Task: estimate the PBEsol+D3(BJ) result for F (#64) (under 3 GPa pressure) (remark: without LO-TO splitting).
Answer: highest phonon wavenumber at q = 0 (without LO–TO splitting) 918 cm^-1